Relaxed structures from a DFT study of these cases:
- a 2-atom In cluster on bare wurtzite ZnO(10-10)
- a single In adatom on bare wurtzite ZnO(10-10)
- a 3-atom In cluster on bare wurtzite ZnO(10-10)
- a 4-atom In cluster on bare wurtzite ZnO(10-10)

They can include metastable forms and reference structures, such as a clean host or a free molecule. Learned potentials proposed many of the starting structures, and made any amorphous part.

A slab (In4O64Zn64), relaxed in r2SCAN+rVV10 with the first 64 atoms held:
132
Lattice="12.9027 0 0 0 10.3924 0 0 0 27.8" pbc="T T F"
O 1.607 1.972 2
O 4.833 1.972 2
O 8.059 1.972 2
O 11.284 1.972 2
O 1.607 7.168 2
O 4.833 7.168 2
O 8.059 7.168 2
O 11.284 7.168 2
Zn 1.607 0.163 2.344
Zn 4.833 0.163 2.344
Zn 8.059 0.163 2.344
Zn 11.284 0.163 2.344
Zn 1.607 5.359 2.344
Zn 4.833 5.359 2.344
Zn 8.059 5.359 2.344
Zn 11.284 5.359 2.344
Zn 3.22 2.578 2.815
Zn 6.446 2.578 2.815
Zn 9.671 2.578 2.815
Zn 12.897 2.578 2.815
Zn 3.22 7.774 2.815
Zn 6.446 7.774 2.815
Zn 9.671 7.774 2.815
Zn 12.897 7.774 2.815
O 3.22 4.541 2.964
O 6.446 4.541 2.964
O 9.671 4.541 2.964
O 12.897 4.541 2.964
O 3.22 9.737 2.964
O 6.446 9.737 2.964
O 9.671 9.737 2.964
O 12.897 9.737 2.964
O 3.22 1.941 4.765
O 6.446 1.941 4.765
O 9.671 1.941 4.765
O 12.897 1.941 4.765
O 3.22 7.137 4.765
O 6.446 7.137 4.765
O 9.671 7.137 4.765
O 12.897 7.137 4.765
Zn 3.22 5.179 4.878
Zn 6.446 5.179 4.878
Zn 9.671 5.179 4.878
Zn 12.897 5.179 4.878
Zn 3.22 10.376 4.878
Zn 6.446 10.376 4.878
Zn 9.671 10.376 4.878
Zn 12.897 10.376 4.878
Zn 1.607 2.556 5.675
Zn 4.833 2.556 5.675
Zn 8.059 2.556 5.675
Zn 11.284 2.556 5.675
Zn 1.607 7.752 5.675
Zn 4.833 7.752 5.675
Zn 8.059 7.752 5.675
Zn 11.284 7.752 5.675
O 1.607 4.53 5.758
O 4.833 4.53 5.758
O 8.059 4.53 5.758
O 11.284 4.53 5.758
O 1.607 9.726 5.758
O 4.833 9.726 5.758
O 8.059 9.726 5.758
O 11.284 9.726 5.758
O 4.828 1.93 7.539
O 8.065 1.933 7.549
O 4.815 7.13 7.548
O 1.623 1.938 7.575
O 11.268 1.945 7.585
Zn 1.594 5.164 7.634
Zn 4.804 5.163 7.611
Zn 8.084 5.169 7.614
O 1.629 7.145 7.579
O 8.053 7.142 7.566
O 11.294 7.128 7.569
Zn 1.616 10.355 7.649
Zn 4.825 10.364 7.62
Zn 8.06 10.364 7.619
Zn 11.294 10.362 7.64
Zn 11.282 5.144 7.652
Zn 9.675 7.755 8.445
Zn 0.003 2.574 8.455
Zn 3.257 2.566 8.498
Zn 6.436 2.57 8.451
Zn 9.638 2.591 8.485
O 3.211 4.537 8.531
O 6.445 4.536 8.454
Zn 0.008 7.779 8.453
Zn 3.25 7.779 8.505
Zn 6.411 7.754 8.45
O 6.446 9.716 8.527
O 12.896 4.539 8.566
O 9.661 4.554 8.582
O 3.239 9.745 8.58
O 9.663 9.724 8.552
O 12.9 9.743 8.576
O 6.43 1.93 10.286
Zn 6.471 5.137 10.303
O 6.41 7.133 10.339
Zn 9.689 0 10.423
O 0.001 1.945 10.386
O 3.283 1.941 10.388
O 9.616 1.958 10.404
Zn 3.195 5.184 10.417
O 0.006 7.14 10.38
O 9.666 7.125 10.378
O 3.28 7.163 10.406
Zn 6.419 10.382 10.367
Zn 9.619 5.133 10.541
Zn 12.892 5.162 10.517
Zn 0.01 10.369 10.531
Zn 3.25 10.365 10.49
Zn 1.655 2.741 10.978
Zn 11.269 2.746 10.982
Zn 1.639 7.942 10.987
Zn 8.027 7.89 10.953
Zn 11.287 7.948 10.98
O 4.846 4.539 11.22
Zn 7.981 2.63 11.266
O 7.97 4.55 11.348
O 1.625 4.565 11.318
O 11.263 4.563 11.324
O 8.036 9.745 11.349
O 1.64 9.761 11.34
O 11.257 9.769 11.324
O 4.885 9.688 11.418
Zn 4.864 2.58 11.453
Zn 4.864 7.731 11.475
In 5.28 5.549 13.135
In 5.236 0.461 13.279
In 8.486 10.327 13.498
In 6.704 3.019 13.692

A slab (In4O64Zn64), relaxed in r2SCAN+rVV10 with the first 64 atoms held:
132
Lattice="12.9027 0 0 0 10.3924 0 0 0 27.8" pbc="T T F"
O 1.607 1.972 2
O 4.833 1.972 2
O 8.059 1.972 2
O 11.284 1.972 2
O 1.607 7.168 2
O 4.833 7.168 2
O 8.059 7.168 2
O 11.284 7.168 2
Zn 1.607 0.163 2.344
Zn 4.833 0.163 2.344
Zn 8.059 0.163 2.344
Zn 11.284 0.163 2.344
Zn 1.607 5.359 2.344
Zn 4.833 5.359 2.344
Zn 8.059 5.359 2.344
Zn 11.284 5.359 2.344
Zn 3.22 2.578 2.815
Zn 6.446 2.578 2.815
Zn 9.671 2.578 2.815
Zn 12.897 2.578 2.815
Zn 3.22 7.774 2.815
Zn 6.446 7.774 2.815
Zn 9.671 7.774 2.815
Zn 12.897 7.774 2.815
O 3.22 4.541 2.964
O 6.446 4.541 2.964
O 9.671 4.541 2.964
O 12.897 4.541 2.964
O 3.22 9.737 2.964
O 6.446 9.737 2.964
O 9.671 9.737 2.964
O 12.897 9.737 2.964
O 3.22 1.941 4.765
O 6.446 1.941 4.765
O 9.671 1.941 4.765
O 12.897 1.941 4.765
O 3.22 7.137 4.765
O 6.446 7.137 4.765
O 9.671 7.137 4.765
O 12.897 7.137 4.765
Zn 3.22 5.179 4.878
Zn 6.446 5.179 4.878
Zn 9.671 5.179 4.878
Zn 12.897 5.179 4.878
Zn 3.22 10.376 4.878
Zn 6.446 10.376 4.878
Zn 9.671 10.376 4.878
Zn 12.897 10.376 4.878
Zn 1.607 2.556 5.675
Zn 4.833 2.556 5.675
Zn 8.059 2.556 5.675
Zn 11.284 2.556 5.675
Zn 1.607 7.752 5.675
Zn 4.833 7.752 5.675
Zn 8.059 7.752 5.675
Zn 11.284 7.752 5.675
O 1.607 4.53 5.758
O 4.833 4.53 5.758
O 8.059 4.53 5.758
O 11.284 4.53 5.758
O 1.607 9.726 5.758
O 4.833 9.726 5.758
O 8.059 9.726 5.758
O 11.284 9.726 5.758
O 8.038 7.121 7.546
O 1.595 1.944 7.563
O 4.828 1.933 7.573
O 8.08 1.942 7.572
O 11.306 1.933 7.555
Zn 8.05 5.144 7.639
Zn 1.617 5.157 7.634
Zn 4.843 5.162 7.637
Zn 11.278 5.155 7.634
O 1.613 7.14 7.567
O 4.847 7.144 7.573
O 11.272 7.134 7.556
Zn 1.606 10.375 7.626
Zn 4.83 10.354 7.644
Zn 8.046 10.369 7.625
Zn 11.289 10.367 7.612
Zn 9.64 7.742 8.445
Zn 12.885 7.735 8.441
Zn 3.23 7.773 8.442
Zn 3.201 2.591 8.46
Zn 6.456 2.566 8.459
Zn 9.718 2.588 8.486
Zn 12.886 2.614 8.502
O 9.666 4.542 8.528
O -0.001 4.573 8.532
O 3.229 4.553 8.546
Zn 6.468 7.778 8.479
O 9.676 9.713 8.508
O 12.896 9.707 8.544
O 6.441 4.527 8.553
O 3.202 9.739 8.577
O 6.447 9.745 8.578
Zn 9.646 0.005 10.342
O 9.636 7.099 10.32
Zn 12.85 0.027 10.367
O 6.464 1.922 10.388
O 9.725 1.94 10.363
O 0.014 1.963 10.357
O 3.209 1.951 10.366
O 6.461 7.144 10.379
O 12.876 7.137 10.377
O 3.216 7.165 10.376
Zn 3.237 0 10.475
Zn 9.698 5.104 10.482
Zn 12.877 5.112 10.488
Zn 3.221 5.17 10.486
Zn 6.447 5.161 10.491
Zn 6.437 10.348 10.507
Zn 8.112 2.741 10.984
Zn 4.839 2.755 10.979
Zn 11.228 7.848 11.005
Zn 1.587 7.916 10.976
Zn 4.852 7.939 11.001
Zn 1.602 2.74 11.184
O 11.288 4.497 11.289
O 1.612 4.594 11.306
O 4.831 4.57 11.312
O 8.057 4.559 11.307
Zn 8.063 7.691 11.303
O 8.098 9.725 11.318
O 11.253 9.716 11.316
O 1.555 9.767 11.372
O 4.815 9.759 11.357
Zn 11.326 2.624 11.509
In 11.209 0.591 13.235
In 1.3 0.665 13.214
In 8.796 9.193 13.37
In 10.492 9.756 15.831

A slab (In4O64Zn64), relaxed in r2SCAN+rVV10 with the first 64 atoms held:
132
Lattice="12.9027 0 0 0 10.3924 0 0 0 27.8" pbc="T T F"
O 1.607 1.972 2
O 4.833 1.972 2
O 8.059 1.972 2
O 11.284 1.972 2
O 1.607 7.168 2
O 4.833 7.168 2
O 8.059 7.168 2
O 11.284 7.168 2
Zn 1.607 0.163 2.344
Zn 4.833 0.163 2.344
Zn 8.059 0.163 2.344
Zn 11.284 0.163 2.344
Zn 1.607 5.359 2.344
Zn 4.833 5.359 2.344
Zn 8.059 5.359 2.344
Zn 11.284 5.359 2.344
Zn 3.22 2.578 2.815
Zn 6.446 2.578 2.815
Zn 9.671 2.578 2.815
Zn 12.897 2.578 2.815
Zn 3.22 7.774 2.815
Zn 6.446 7.774 2.815
Zn 9.671 7.774 2.815
Zn 12.897 7.774 2.815
O 3.22 4.541 2.964
O 6.446 4.541 2.964
O 9.671 4.541 2.964
O 12.897 4.541 2.964
O 3.22 9.737 2.964
O 6.446 9.737 2.964
O 9.671 9.737 2.964
O 12.897 9.737 2.964
O 3.22 1.941 4.765
O 6.446 1.941 4.765
O 9.671 1.941 4.765
O 12.897 1.941 4.765
O 3.22 7.137 4.765
O 6.446 7.137 4.765
O 9.671 7.137 4.765
O 12.897 7.137 4.765
Zn 3.22 5.179 4.878
Zn 6.446 5.179 4.878
Zn 9.671 5.179 4.878
Zn 12.897 5.179 4.878
Zn 3.22 10.376 4.878
Zn 6.446 10.376 4.878
Zn 9.671 10.376 4.878
Zn 12.897 10.376 4.878
Zn 1.607 2.556 5.675
Zn 4.833 2.556 5.675
Zn 8.059 2.556 5.675
Zn 11.284 2.556 5.675
Zn 1.607 7.752 5.675
Zn 4.833 7.752 5.675
Zn 8.059 7.752 5.675
Zn 11.284 7.752 5.675
O 1.607 4.53 5.758
O 4.833 4.53 5.758
O 8.059 4.53 5.758
O 11.284 4.53 5.758
O 1.607 9.726 5.758
O 4.833 9.726 5.758
O 8.059 9.726 5.758
O 11.284 9.726 5.758
O 1.62 1.941 7.581
O 4.833 1.939 7.551
O 8.057 1.939 7.551
O 11.271 1.941 7.582
Zn 1.589 5.167 7.631
Zn 4.805 5.178 7.604
Zn 8.086 5.177 7.604
Zn 11.303 5.167 7.631
O 1.623 7.146 7.575
O 4.841 7.142 7.562
O 8.051 7.142 7.562
O 11.268 7.146 7.575
Zn 4.811 10.368 7.613
Zn 8.081 10.368 7.613
Zn 1.614 10.354 7.658
Zn 11.277 10.354 7.658
O 6.446 4.538 8.444
Zn 3.252 2.547 8.504
Zn 9.638 2.548 8.505
Zn 6.445 2.575 8.468
Zn 12.897 2.582 8.454
O 3.21 4.519 8.512
O 9.682 4.519 8.511
Zn 3.253 7.808 8.471
Zn 6.446 7.752 8.52
Zn 9.638 7.808 8.471
Zn 12.897 7.776 8.452
O 6.446 9.714 8.46
O 12.897 4.548 8.581
O 12.897 9.739 8.569
O 3.238 9.769 8.601
O 9.653 9.769 8.601
O 6.445 1.927 10.312
Zn 6.446 5.205 10.261
Zn 6.446 10.351 10.278
O 3.287 1.936 10.422
O 9.603 1.937 10.424
O 12.896 1.962 10.388
Zn 3.172 5.197 10.365
Zn 9.72 5.199 10.366
O 12.897 7.134 10.38
O 3.247 7.166 10.355
O 6.446 7.161 10.407
O 9.644 7.167 10.356
Zn 12.897 5.161 10.544
Zn 12.897 10.378 10.521
Zn 3.299 10.347 10.563
Zn 9.593 10.347 10.563
Zn 1.645 2.732 10.99
Zn 11.245 2.732 10.989
Zn 1.62 7.961 10.968
Zn 11.27 7.962 10.968
O 4.848 4.561 11.171
O 8.044 4.559 11.168
O 1.644 4.56 11.329
O 11.248 4.561 11.329
O 1.634 9.777 11.317
O 11.257 9.777 11.318
Zn 4.876 2.594 11.355
Zn 8.012 2.593 11.355
Zn 4.824 7.768 11.407
Zn 8.068 7.767 11.412
O 4.955 9.707 11.41
O 7.937 9.706 11.409
In 4.819 5.575 13.141
In 8.079 5.57 13.14
In 6.447 10.12 13.203
In 6.442 3.055 13.519

A slab (In4O64Zn64), relaxed in r2SCAN+rVV10 with the first 64 atoms held:
132
Lattice="12.9027 0 0 0 10.3924 0 0 0 27.8" pbc="T T F"
O 1.607 1.972 2
O 4.833 1.972 2
O 8.059 1.972 2
O 11.284 1.972 2
O 1.607 7.168 2
O 4.833 7.168 2
O 8.059 7.168 2
O 11.284 7.168 2
Zn 1.607 0.163 2.344
Zn 4.833 0.163 2.344
Zn 8.059 0.163 2.344
Zn 11.284 0.163 2.344
Zn 1.607 5.359 2.344
Zn 4.833 5.359 2.344
Zn 8.059 5.359 2.344
Zn 11.284 5.359 2.344
Zn 3.22 2.578 2.815
Zn 6.446 2.578 2.815
Zn 9.671 2.578 2.815
Zn 12.897 2.578 2.815
Zn 3.22 7.774 2.815
Zn 6.446 7.774 2.815
Zn 9.671 7.774 2.815
Zn 12.897 7.774 2.815
O 3.22 4.541 2.964
O 6.446 4.541 2.964
O 9.671 4.541 2.964
O 12.897 4.541 2.964
O 3.22 9.737 2.964
O 6.446 9.737 2.964
O 9.671 9.737 2.964
O 12.897 9.737 2.964
O 3.22 1.941 4.765
O 6.446 1.941 4.765
O 9.671 1.941 4.765
O 12.897 1.941 4.765
O 3.22 7.137 4.765
O 6.446 7.137 4.765
O 9.671 7.137 4.765
O 12.897 7.137 4.765
Zn 3.22 5.179 4.878
Zn 6.446 5.179 4.878
Zn 9.671 5.179 4.878
Zn 12.897 5.179 4.878
Zn 3.22 10.376 4.878
Zn 6.446 10.376 4.878
Zn 9.671 10.376 4.878
Zn 12.897 10.376 4.878
Zn 1.607 2.556 5.675
Zn 4.833 2.556 5.675
Zn 8.059 2.556 5.675
Zn 11.284 2.556 5.675
Zn 1.607 7.752 5.675
Zn 4.833 7.752 5.675
Zn 8.059 7.752 5.675
Zn 11.284 7.752 5.675
O 1.607 4.53 5.758
O 4.833 4.53 5.758
O 8.059 4.53 5.758
O 11.284 4.53 5.758
O 1.607 9.726 5.758
O 4.833 9.726 5.758
O 8.059 9.726 5.758
O 11.284 9.726 5.758
O 4.833 7.114 7.542
O 1.592 1.936 7.56
O 8.074 1.936 7.56
O 11.284 1.943 7.583
O 4.833 1.952 7.579
Zn 4.833 5.138 7.636
Zn 1.596 5.158 7.635
Zn 8.069 5.159 7.635
Zn 11.284 5.162 7.637
O 1.597 7.137 7.561
O 8.068 7.137 7.561
O 11.284 7.15 7.578
Zn 1.564 10.367 7.616
Zn 4.833 10.382 7.602
Zn 8.102 10.367 7.616
Zn 11.284 10.366 7.66
Zn 3.236 7.733 8.443
Zn 6.431 7.734 8.444
Zn 0.006 2.591 8.506
Zn 3.189 2.592 8.469
Zn 6.478 2.592 8.47
Zn 9.66 2.592 8.506
O 3.213 4.546 8.53
O 6.453 4.545 8.53
O 9.677 4.557 8.549
O 12.892 4.556 8.549
Zn 0.001 7.776 8.464
Zn 9.665 7.776 8.465
O 3.203 9.705 8.466
O 6.463 9.706 8.467
O 9.667 9.744 8.616
O 12.901 9.744 8.616
O 3.226 7.126 10.338
O 6.44 7.127 10.339
Zn 3.228 10.364 10.286
Zn 6.437 10.363 10.288
O 3.197 1.924 10.356
O 6.471 1.924 10.358
O 0.018 1.965 10.403
O 9.65 1.965 10.402
O 0.021 7.164 10.396
O 9.645 7.164 10.396
Zn 9.682 0.021 10.535
Zn 12.885 0.02 10.534
Zn 3.19 5.129 10.476
Zn 6.476 5.13 10.476
Zn 0.012 5.157 10.494
Zn 9.654 5.157 10.494
Zn 4.834 2.749 10.92
Zn 11.285 2.777 10.991
Zn 1.65 7.918 11.026
Zn 8.017 7.919 11.028
Zn 11.284 7.941 10.987
O 4.832 9.697 11.141
O 1.603 4.539 11.303
O 8.064 4.539 11.303
O 4.833 4.561 11.274
O 11.285 4.6 11.311
Zn 4.832 7.657 11.277
Zn 1.592 2.671 11.433
Zn 8.077 2.672 11.435
O 1.677 9.776 11.419
O 7.989 9.776 11.42
O 11.284 9.755 11.369
In 2.407 0.746 13.101
In 7.263 0.752 13.103
In 4.836 9.245 13.345
In 4.827 0.692 15.555

A slab (In4O64Zn64), relaxed in PBEsol with the first 64 atoms held:
132
Lattice="12.9027 0 0 0 10.3924 0 0 0 27.8" pbc="T T F"
O 1.607 1.972 2
O 4.833 1.972 2
O 8.059 1.972 2
O 11.284 1.972 2
O 1.607 7.168 2
O 4.833 7.168 2
O 8.059 7.168 2
O 11.284 7.168 2
Zn 1.607 0.163 2.344
Zn 4.833 0.163 2.344
Zn 8.059 0.163 2.344
Zn 11.284 0.163 2.344
Zn 1.607 5.359 2.344
Zn 4.833 5.359 2.344
Zn 8.059 5.359 2.344
Zn 11.284 5.359 2.344
Zn 3.22 2.578 2.815
Zn 6.446 2.578 2.815
Zn 9.671 2.578 2.815
Zn 12.897 2.578 2.815
Zn 3.22 7.774 2.815
Zn 6.446 7.774 2.815
Zn 9.671 7.774 2.815
Zn 12.897 7.774 2.815
O 3.22 4.541 2.964
O 6.446 4.541 2.964
O 9.671 4.541 2.964
O 12.897 4.541 2.964
O 3.22 9.737 2.964
O 6.446 9.737 2.964
O 9.671 9.737 2.964
O 12.897 9.737 2.964
O 3.22 1.941 4.765
O 6.446 1.941 4.765
O 9.671 1.941 4.765
O 12.897 1.941 4.765
O 3.22 7.137 4.765
O 6.446 7.137 4.765
O 9.671 7.137 4.765
O 12.897 7.137 4.765
Zn 3.22 5.179 4.878
Zn 6.446 5.179 4.878
Zn 9.671 5.179 4.878
Zn 12.897 5.179 4.878
Zn 3.22 10.376 4.878
Zn 6.446 10.376 4.878
Zn 9.671 10.376 4.878
Zn 12.897 10.376 4.878
Zn 1.607 2.556 5.675
Zn 4.833 2.556 5.675
Zn 8.059 2.556 5.675
Zn 11.284 2.556 5.675
Zn 1.607 7.752 5.675
Zn 4.833 7.752 5.675
Zn 8.059 7.752 5.675
Zn 11.284 7.752 5.675
O 1.607 4.53 5.758
O 4.833 4.53 5.758
O 8.059 4.53 5.758
O 11.284 4.53 5.758
O 1.607 9.726 5.758
O 4.833 9.726 5.758
O 8.059 9.726 5.758
O 11.284 9.726 5.758
O 1.62 1.941 7.584
O 4.835 1.94 7.559
O 8.056 1.94 7.559
O 11.271 1.941 7.584
Zn 1.587 5.168 7.634
Zn 4.806 5.176 7.608
Zn 8.085 5.176 7.609
Zn 11.304 5.168 7.634
O 1.622 7.147 7.579
O 4.84 7.143 7.569
O 8.052 7.143 7.569
O 11.269 7.147 7.579
Zn 4.809 10.367 7.619
Zn 8.082 10.367 7.619
Zn 1.614 10.353 7.662
Zn 11.277 10.353 7.662
Zn 3.251 2.55 8.51
Zn 9.64 2.55 8.511
Zn 6.446 2.568 8.489
Zn 12.897 2.581 8.46
O 3.209 4.523 8.521
O 6.446 4.533 8.455
O 9.683 4.523 8.521
Zn 3.251 7.805 8.483
Zn 6.446 7.753 8.526
Zn 9.64 7.806 8.483
Zn 12.897 7.778 8.458
O 6.446 9.717 8.477
O 12.897 4.549 8.59
O 12.897 9.742 8.581
O 3.237 9.768 8.613
O 9.654 9.768 8.614
O 6.446 1.927 10.346
Zn 6.446 5.201 10.273
Zn 6.446 10.347 10.3
O 3.28 1.935 10.432
O 9.611 1.935 10.433
O 12.897 1.96 10.398
Zn 3.163 5.199 10.378
Zn 9.729 5.199 10.378
O 12.897 7.135 10.39
O 3.245 7.167 10.377
O 6.446 7.159 10.419
O 9.647 7.167 10.377
Zn 12.897 10.379 10.539
Zn 12.897 5.164 10.556
Zn 3.29 10.349 10.577
Zn 9.601 10.35 10.578
Zn 1.642 2.749 10.983
Zn 11.25 2.749 10.984
Zn 1.617 7.979 10.964
Zn 11.275 7.979 10.964
O 4.843 4.564 11.175
O 8.05 4.564 11.175
Zn 4.864 2.6 11.367
Zn 8.028 2.599 11.374
O 1.64 4.569 11.357
O 11.252 4.569 11.357
Zn 4.827 7.776 11.412
Zn 8.064 7.777 11.41
O 4.946 9.711 11.435
O 7.946 9.712 11.435
O 1.631 9.785 11.351
O 11.261 9.786 11.351
In 8.059 5.574 13.149
In 4.83 5.574 13.15
In 6.446 10.207 13.209
In 6.444 3.051 13.524

A slab (In4O64Zn64), relaxed in rev-vdW-DF2 with the first 64 atoms held:
132
Lattice="12.9027 0 0 0 10.3924 0 0 0 27.8" pbc="T T F"
O 1.607 1.972 2
O 4.833 1.972 2
O 8.059 1.972 2
O 11.284 1.972 2
O 1.607 7.168 2
O 4.833 7.168 2
O 8.059 7.168 2
O 11.284 7.168 2
Zn 1.607 0.163 2.344
Zn 4.833 0.163 2.344
Zn 8.059 0.163 2.344
Zn 11.284 0.163 2.344
Zn 1.607 5.359 2.344
Zn 4.833 5.359 2.344
Zn 8.059 5.359 2.344
Zn 11.284 5.359 2.344
Zn 3.22 2.578 2.815
Zn 6.446 2.578 2.815
Zn 9.671 2.578 2.815
Zn 12.897 2.578 2.815
Zn 3.22 7.774 2.815
Zn 6.446 7.774 2.815
Zn 9.671 7.774 2.815
Zn 12.897 7.774 2.815
O 3.22 4.541 2.964
O 6.446 4.541 2.964
O 9.671 4.541 2.964
O 12.897 4.541 2.964
O 3.22 9.737 2.964
O 6.446 9.737 2.964
O 9.671 9.737 2.964
O 12.897 9.737 2.964
O 3.22 1.941 4.765
O 6.446 1.941 4.765
O 9.671 1.941 4.765
O 12.897 1.941 4.765
O 3.22 7.137 4.765
O 6.446 7.137 4.765
O 9.671 7.137 4.765
O 12.897 7.137 4.765
Zn 3.22 5.179 4.878
Zn 6.446 5.179 4.878
Zn 9.671 5.179 4.878
Zn 12.897 5.179 4.878
Zn 3.22 10.376 4.878
Zn 6.446 10.376 4.878
Zn 9.671 10.376 4.878
Zn 12.897 10.376 4.878
Zn 1.607 2.556 5.675
Zn 4.833 2.556 5.675
Zn 8.059 2.556 5.675
Zn 11.284 2.556 5.675
Zn 1.607 7.752 5.675
Zn 4.833 7.752 5.675
Zn 8.059 7.752 5.675
Zn 11.284 7.752 5.675
O 1.607 4.53 5.758
O 4.833 4.53 5.758
O 8.059 4.53 5.758
O 11.284 4.53 5.758
O 1.607 9.726 5.758
O 4.833 9.726 5.758
O 8.059 9.726 5.758
O 11.284 9.726 5.758
O 1.618 1.942 7.606
O 4.836 1.94 7.581
O 8.055 1.94 7.581
O 11.273 1.942 7.606
Zn 4.809 5.164 7.632
Zn 8.082 5.164 7.633
O 1.622 7.146 7.601
O 4.841 7.143 7.591
O 8.05 7.143 7.591
O 11.27 7.146 7.601
Zn 4.811 10.354 7.643
Zn 8.081 10.354 7.643
Zn 1.588 5.156 7.66
Zn 11.303 5.156 7.66
Zn 1.612 10.344 7.686
Zn 11.279 10.344 7.686
Zn 6.446 2.553 8.546
Zn 12.897 2.57 8.52
O 6.446 4.535 8.526
Zn 3.25 7.792 8.536
Zn 9.641 7.792 8.537
Zn 12.897 7.764 8.517
O 6.446 9.715 8.538
Zn 3.25 2.533 8.563
Zn 9.64 2.533 8.564
O 3.212 4.52 8.581
O 9.679 4.52 8.581
Zn 6.446 7.736 8.587
O 12.897 9.741 8.642
O 12.897 4.55 8.654
O 3.236 9.768 8.67
O 9.655 9.768 8.67
O 6.445 1.93 10.424
Zn 6.445 5.18 10.368
O 3.248 7.158 10.446
O 9.643 7.159 10.447
Zn 6.446 10.334 10.381
O 3.28 1.935 10.505
O 9.61 1.935 10.505
O 12.897 1.959 10.476
Zn 3.174 5.177 10.455
Zn 9.718 5.177 10.454
O 12.897 7.131 10.466
O 6.446 7.153 10.5
Zn 12.897 5.152 10.642
Zn 12.897 10.366 10.618
Zn 3.288 10.338 10.653
Zn 9.603 10.338 10.654
Zn 1.642 2.729 11.131
Zn 11.248 2.729 11.131
Zn 1.621 7.95 11.108
Zn 11.27 7.95 11.109
O 4.846 4.559 11.324
O 8.046 4.559 11.322
Zn 4.865 2.576 11.482
Zn 8.026 2.576 11.484
O 1.647 4.569 11.478
O 11.244 4.569 11.478
Zn 4.823 7.766 11.516
Zn 8.069 7.766 11.517
O 4.948 9.714 11.541
O 7.944 9.713 11.541
O 1.631 9.777 11.468
O 11.26 9.777 11.469
In 4.77 5.588 13.318
In 8.121 5.585 13.317
In 6.446 10.115 13.372
In 6.443 3.049 13.694

A slab (In4O64Zn64), relaxed in PBEsol with the first 64 atoms held:
132
Lattice="12.9027 0 0 0 10.3924 0 0 0 27.8" pbc="T T F"
O 1.607 1.972 2
O 4.833 1.972 2
O 8.059 1.972 2
O 11.284 1.972 2
O 1.607 7.168 2
O 4.833 7.168 2
O 8.059 7.168 2
O 11.284 7.168 2
Zn 1.607 0.163 2.344
Zn 4.833 0.163 2.344
Zn 8.059 0.163 2.344
Zn 11.284 0.163 2.344
Zn 1.607 5.359 2.344
Zn 4.833 5.359 2.344
Zn 8.059 5.359 2.344
Zn 11.284 5.359 2.344
Zn 3.22 2.578 2.815
Zn 6.446 2.578 2.815
Zn 9.671 2.578 2.815
Zn 12.897 2.578 2.815
Zn 3.22 7.774 2.815
Zn 6.446 7.774 2.815
Zn 9.671 7.774 2.815
Zn 12.897 7.774 2.815
O 3.22 4.541 2.964
O 6.446 4.541 2.964
O 9.671 4.541 2.964
O 12.897 4.541 2.964
O 3.22 9.737 2.964
O 6.446 9.737 2.964
O 9.671 9.737 2.964
O 12.897 9.737 2.964
O 3.22 1.941 4.765
O 6.446 1.941 4.765
O 9.671 1.941 4.765
O 12.897 1.941 4.765
O 3.22 7.137 4.765
O 6.446 7.137 4.765
O 9.671 7.137 4.765
O 12.897 7.137 4.765
Zn 3.22 5.179 4.878
Zn 6.446 5.179 4.878
Zn 9.671 5.179 4.878
Zn 12.897 5.179 4.878
Zn 3.22 10.376 4.878
Zn 6.446 10.376 4.878
Zn 9.671 10.376 4.878
Zn 12.897 10.376 4.878
Zn 1.607 2.556 5.675
Zn 4.833 2.556 5.675
Zn 8.059 2.556 5.675
Zn 11.284 2.556 5.675
Zn 1.607 7.752 5.675
Zn 4.833 7.752 5.675
Zn 8.059 7.752 5.675
Zn 11.284 7.752 5.675
O 1.607 4.53 5.758
O 4.833 4.53 5.758
O 8.059 4.53 5.758
O 11.284 4.53 5.758
O 1.607 9.726 5.758
O 4.833 9.726 5.758
O 8.059 9.726 5.758
O 11.284 9.726 5.758
O 1.592 1.938 7.566
O 8.074 1.938 7.566
O 11.284 1.944 7.588
O 4.833 1.952 7.582
Zn 4.833 5.138 7.64
Zn 1.595 5.157 7.639
Zn 8.071 5.157 7.639
Zn 11.284 5.159 7.643
O 1.597 7.137 7.566
O 4.833 7.117 7.55
O 8.069 7.137 7.566
O 11.284 7.149 7.581
Zn 1.565 10.366 7.62
Zn 4.833 10.381 7.607
Zn 8.101 10.366 7.621
Zn 11.284 10.366 7.662
Zn 0.005 2.591 8.514
Zn 3.19 2.595 8.473
Zn 6.476 2.594 8.474
Zn 9.661 2.591 8.514
O 3.212 4.55 8.545
O 6.454 4.549 8.545
Zn 3.232 7.733 8.454
Zn 6.434 7.734 8.454
Zn -0.001 7.777 8.472
Zn 9.666 7.777 8.472
O 3.203 9.707 8.484
O 6.462 9.707 8.484
O 9.676 4.558 8.565
O 12.892 4.557 8.565
O 9.667 9.747 8.627
O 12.901 9.747 8.627
Zn 3.224 10.37 10.304
Zn 6.441 10.37 10.305
O 3.197 1.931 10.367
O 6.469 1.93 10.369
O 0.017 1.968 10.42
O 9.649 1.968 10.42
O 3.221 7.126 10.359
O 6.445 7.127 10.359
O 0.018 7.161 10.409
O 9.647 7.161 10.409
Zn 9.689 0.024 10.548
Zn 12.879 0.024 10.548
Zn 3.186 5.129 10.494
Zn 6.48 5.129 10.494
Zn 0.013 5.156 10.514
Zn 9.653 5.157 10.514
Zn 4.833 2.771 10.91
Zn 11.285 2.796 10.983
Zn 1.642 7.938 11.025
Zn 8.024 7.938 11.025
Zn 11.284 7.957 10.984
O 4.832 9.706 11.165
O 1.602 4.549 11.343
O 8.064 4.549 11.343
O 4.833 4.577 11.304
O 11.284 4.611 11.343
Zn 4.833 7.675 11.27
Zn 1.593 2.679 11.434
Zn 8.074 2.68 11.434
O 1.67 9.789 11.442
O 7.995 9.789 11.442
O 11.284 9.762 11.401
In 2.432 0.77 13.111
In 7.236 0.772 13.111
In 4.835 9.253 13.367
In 4.827 0.658 15.598
